First-principles data

| Compound | Symmetry | Case | Functional | Remark | Result |
|---|---|---|---|---|---|
| GeSi₂ | C2/m | +3.6% uniaxial strain along [100], other dimensions held | MACE-MPA-0 (machine-learned potential) | without LO-TO splitting | top optical phonon 391 cm-1 |
| AuGaSSe | - | sheet | HSEsol | doubtful: this k-mesh is coarse for a metal | work function 4.84 eV |
| rock-salt silicon carbide | Fm3̄m | - | PW91 | - | density of states within about 0.2 eV of the Fermi level 0.170 states/eV per atom; mean Fermi velocity 5.251 10⁵ m/s |
| SnSi₃ | P3m1 | on the lattice of GeSi3 | PBEsol | - | density of states within about 0.2 eV of the Fermi level 0.120 states/eV per atom |